compound  system  functional  remark  mean energy of the minority-spin Ce f level in the conduction band (above the valence band edge) [eV]  bottom of the minority-spin Ce f level in the conduction band (above the valence band edge) [eV]  top of the minority-spin Ce f level in the conduction band (above the valence band edge) [eV]  filling of the minority-spin Ce f level in the conduction band [%]  share on Ce of the minority-spin Ce f level in the conduction band [%]
MgZnO₂:Ce (Pmc2₁, No. 26) with Ce substituting for 3.12% of the Zn (6.6×10²⁰ cm⁻³)  periodically doped ordered alloy, neutral impurities, r2SCAN cell parameters from before doping, excluding SOC  LAK on r²SCAN geometries  not checked against measurements  5.47  4.76  6.59  0.0  77
β polymorph of Ga₂O₃ (C2/m) with 6.3×10²⁰ cerium atoms per cm³ in place of 1.67% of its gallium atoms  periodic neutral impurity centers, 6 O in the first coordination shell, pristine r2SCAN lattice vectors, non-SOC calculation  LAK on r²SCAN geometries  not checked against measurements; dopant states pin the Fermi level, so the carrier count is an estimate  5.97  5.71  6.44  0.0  78